DFT results

K(110) on top of BaO(001) / r²SCAN+rVV10 with HSE06 band edges / electron barrier: 0.34 eV
cubic LaMg₂(100)/hexagonal SrCuAs(101̄0) junction / r²SCAN+rVV10 (remark: this method failed a lab check: work of separation) / work of separation: 1.55 J/m²
orthorhombic YF₃(101)/α-CaF₂(111) junction / r²SCAN+rVV10 / work of separation: 0.82 J/m² / shortest distance across: 2.21 Å / interface dipole: 0.55 eV
LaYO3/PbZr0.75Sn0.25O3 on PbZr0.75Sn0.25O3(001) / a dielectric-dependent hybrid + spin-orbit coupling (remark: this method failed a lab check: barrier for electrons) / electron barrier from the first layer into the second: -2.578 eV
NiGe–SiGe(110) interface / r²SCAN with HSE06 band edges / electron barrier: 0.70 eV / hole barrier: 0.33 eV
hexagonal La(0001)/tetragonal ZnGeAs₂(101) interface / r²SCAN+rVV10 with HSE06 band edges (remark: this method failed a lab check: a barrier's change between two metals on one substrate) / electron barrier: 0.63 eV / hole barrier: 0.39 eV
W(110) on top of CdF₂(111) / r²SCAN+rVV10 / spacing: 1.81 Å
hexagonal WS₂(0001)/tetragonal Ga₂AsP(112) [zincblende (110)] junction / r²SCAN+rVV10 / work of separation: 0.26 J/m² / shortest distance across: 3.41 Å / interface dipole: 0.03 eV
hexagonal Pr(0001)/orthorhombic Si₂N₂O(010) junction / r²SCAN+rVV10 / shortest distance across: 2.41 Å / interface dipole: -0.93 eV
tetragonal InGaSb₂(001) [zincblende (100)]/tetragonal ZnGa₂Te₄(001) interface / r²SCAN+rVV10 with HSE06 band edges / valence offset (film less substrate): 1.22 eV / conduction offset (film less substrate): -0.21 eV
orthorhombic RuP₂(010)/cubic BaTe(100) interface / r²SCAN+rVV10 with HSE06 band edges / valence offset (film less substrate): -0.15 eV / conduction offset (film less substrate): -1.15 eV
interfacial phosphorus impurity on silicon lattice sites, NiSi(001) on Si(001), 1.12×10¹⁴ per cm² / hybrid DFT (HSE06) (remark: an idealized interface; the same calculation in r2SCAN failed its lab check) / electron barrier: 0.73 eV / hole barrier: 0.42 eV